Simulation summary

[HSE06 on r2SCAN geometries] amorphous multicomponent oxide with In, Ga and Zn cations in a mole ratio of 3:1:2, O atom (bonded to 1 In, 1 Ga and 1 Zn; 2.58 Å from the defect) at an O vacancy holding one H (charge -1; as H on metal; the missing O was bonded to 1 In and 3 Zn; nearest metals Zn at 1.7 Å, Zn at 1.9 Å, In at 2.0 Å, Zn at 2.1 Å and Zn at 3.3 Å) (remark: such values missed their lab check; a learned potential made the glass; it may ionize in a larger cell; metals trap two of the electrons, and in HSE06 such forms are almost never as stable as charge +1): ¹⁷O quadrupolar coupling constant C_Q = 4.26 MHz
[LAK on r2SCAN geometries] amorphous In-Ga-Zn oxide (In:Ga:Zn = 2:1:2), O atom (bonded to 2 In and 1 Zn; 3.45 Å from the defect) at an O vacancy (charge 0; the missing O was bonded to 1 In, 1 Ga and 1 Zn; nearest metals Ga at 1.6 Å, In at 1.6 Å, Zn at 2.0 Å, In at 3.3 Å and Zn at 3.4 Å) (remark: such values missed their lab check; a learned potential made the glass; the sign means little, as η is near 1): ¹⁷O quadrupolar coupling constant C_Q = -2.89 MHz
[r²SCAN] indium gallium oxide (amorphous, 1 In per 1 Ga), O atom (bonded to 2 In and 1 Ga; to 3 In and 1 Ga without the defect; 3.69 Å from the defect) at interstitial H (charge -1; as a hydroxyl; nearest metals Ga at 2.4 Å, Ga at 2.6 Å, Ga at 2.6 Å, In at 2.7 Å and In at 3.4 Å) (remark: such values missed their lab check; a learned potential made the glass; metals trap two of the electrons, and in HSE06 such forms are almost never as stable as charge +1): ¹⁷O quadrupolar coupling constant C_Q = 5.58 MHz, electric-field-gradient (EFG) asymmetry η = 0.70
[r²SCAN] indium zinc oxide (amorphous, 1 In per 5 Zn), O atom (bonded to 4 Zn at 1.91 to 2.26 Å), melt-quench model no. 5, without defects (remark: such values missed their lab check; a learned potential made the glass): ¹⁷O quadrupolar coupling constant C_Q = -2.07 MHz, electric-field-gradient (EFG) asymmetry η = 0.65
[HSE06 on r2SCAN geometries] amorphous In2O3, O atom (bonded to 3 In at 2.04 to 2.12 Å), defect-free, quenched sample 7 (remark: such values missed their lab check; a learned potential made the glass): ¹⁷O quadrupolar coupling constant C_Q = 5.90 MHz
[HSE06 on r2SCAN geometries] gallium zinc oxide (amorphous, 5 Ga per 1 Zn), O atom (bonded to 3 Ga; 2.63 Å from the defect) at an O vacancy (charge +2; the missing O was bonded to 3 Ga; nearest metals Ga at 1.5 Å, Ga at 2.0 Å, Ga at 2.8 Å, Ga at 3.0 Å and Ga at 3.4 Å) (remark: such values missed their lab check; a learned potential made the glass): ¹⁷O quadrupolar coupling constant C_Q = 4.82 MHz
[LAK on r2SCAN geometries] amorphous In-Zn oxide (In:Zn = 1:1), O atom (bonded to 1 In and 3 Zn; to 1 In and 2 Zn without the defect; 3.95 Å from the defect) at an O vacancy (charge +2; the missing O was bonded to 1 In and 2 Zn; nearest metals Zn at 2.1 Å, Zn at 2.1 Å, In at 2.5 Å, In at 3.4 Å and Zn at 3.5 Å) (remark: such values missed their lab check; a learned potential made the glass): ¹⁷O quadrupolar coupling constant C_Q = 2.03 MHz
[r²SCAN] amorphous In-Zn oxide (In:Zn = 1:2), O atom (bonded to 2 In and 2 Zn at 1.98 to 2.15 Å), defect-free, quenched sample 6 (remark: such values missed their lab check; a learned potential made the glass; the sign means little, as η is near 1): ¹⁷O quadrupolar coupling constant C_Q = 1.82 MHz, electric-field-gradient (EFG) asymmetry η = 0.99
[LAK on r2SCAN geometries] indium gallium oxide (amorphous, 2 In per 1 Ga), O atom (bonded to 3 In and 1 Ga; 2.35 Å from the defect) at an O vacancy (charge +2; the missing O was bonded to 2 In and 2 Ga; nearest metals In at 2.1 Å, Ga at 2.2 Å, In at 2.2 Å, Ga at 2.5 Å and Ga at 3.7 Å) (remark: such values missed their lab check; a learned potential made the glass): ¹⁷O quadrupolar coupling constant C_Q = 3.72 MHz
[r²SCAN] amorphous multicomponent oxide with In, Ga and Zn cations in a mole ratio of 10:1:1, O atom (bonded to 4 In; 3.29 Å from the defect) at an O vacancy with one H 3.6 Å away (charge -1; as H on metal; the missing O was bonded to 3 In and 1 Zn; the metals nearest to the vacant site are In at 1.7 Å, In at 2.0 Å, In at 2.3 Å, In at 3.5 Å and In at 3.9 Å) (remark: such values missed their lab check; a learned potential made the glass; it may ionize in a larger cell; metals trap two of the electrons, and in HSE06 such forms are almost never as stable as charge +1): ¹⁷O quadrupolar coupling constant C_Q = -2.48 MHz, electric-field-gradient (EFG) asymmetry η = 0.59
[HSE06 on r2SCAN geometries] indium zinc oxide (amorphous, 2 In per 1 Zn), O atom (bonded to 3 In and 1 Zn at 1.98 to 2.27 Å), melt-quench model no. 6, without defects (remark: such values missed their lab check; a learned potential made the glass): ¹⁷O quadrupolar coupling constant C_Q = -3.21 MHz
[HSE06 on r2SCAN geometries] amorphous multicomponent oxide with In, Ga and Zn cations in a mole ratio of 5:1:6, O atom (bonded to 1 In and 3 Zn; 3.11 Å from the defect) at an O vacancy (charge +2; the missing O was bonded to 1 In, 1 Ga and 2 Zn; nearest metals Zn at 1.9 Å, Zn at 2.2 Å, Ga at 2.4 Å, In at 2.6 Å and Zn at 3.1 Å) (remark: such values missed their lab check; a learned potential made the glass): ¹⁷O quadrupolar coupling constant C_Q = -2.97 MHz